Calculated properties

crystal; case; functional; remark; result
O vacancy near the amorphous SiO2/amorphous InGaZnO4 interface; interface 1, depth 0.3 Å into a-SiO2, CN(In) = 1, CN(Si) = 1, CN(Zn) = 1; hybrid DFT (HSE06); "one site in one model; a metastable level; this method missed its lab check"; "ε(+1/0) − E_VBM, a-InGaZnO4 2.39 eV; E_CBM(a-InGaZnO4) − ε(+1/0) 0.23 eV; ε(+1/0) − E_VBM, a-SiO2 2.79 eV; E_CBM(a-SiO2) − ε(+1/0) 4.68 eV"
N-decorated O vacancy near the interface of amorphous Al2O3 on amorphous InGaZnO4; at a depth of 2.4 Å in amorphous InGaZnO4 from interface 1; hybrid DFT (HSE06); "one site in one model; the glass itself may hold the carrier; includes a wider rearrangement of the stack; its depth differs with its charge; this method missed its lab check"; ε(+3/+1) − E_VBM, a-InGaZnO4 1.77 eV